{"formula": "3R-WS2", "sg": "No. 160", "case": "isolated sheet, 1L", "xc": "PBE+D3(BJ)", "electron effective mass [m_e]": 0.32}
{"formula": "2H-SnS2", "sg": "P-3m1", "case": "sheet, 2 layers", "xc": "PBE+D3(BJ)", "electron effective mass [m_e]": 0.39}
{"formula": "WSO6", "sg": "No. 148", "xc": "PBE", "electron effective mass [m_e]": 1.01}
{"formula": "GeSiO3", "sg": "No. 148", "case": "isolated sheet, 2-layer slab", "xc": "GLLB-SC", "electron effective mass [m_e]": 1.04}
{"formula": "GeBi2Se2Te2", "sg": "No. 160", "xc": "LDA", "remark": "doubtful: the gap is so narrow that the bands may be inverted", "electron effective mass [m_e]": 0.08}
{"formula": "2H-CdI2", "sg": "No. 164", "case": "isolated sheet, 4-layer slab", "xc": "PBE+D3(BJ)", "electron effective mass [m_e]": 0.47}
{"formula": "GaAlSc2SiO8", "sg": "No. 8", "xc": "PBEsol", "electron effective mass [m_e]": 0.91}
{"formula": "ordered Sn0.5Ge0.5S", "sg": "No. 26", "xc": "r2SCAN", "remark": "doubtful", "electron effective mass [m_e]": 0.35}